With r²SCANh, we obtain for Sr2HfGeO6 (I4/m) a theoretical electronic band gap of 6.29 eV.